Computed values

[TASK] Si on C's site near the interface of SiO2 on 4H-SiC(11-20), 0.3 Å into the 4H-SiC from interface 2, at a site bonded to 1 O + 3 Si (remark: one site in one model; one charge is only metastable; includes a wider rearrangement of the stack; the same calculation in HSE06 missed its lab check): Fermi level above the 4H-SiC VBM at which charge states 0 and -2 have equal formation energy = 3.22 eV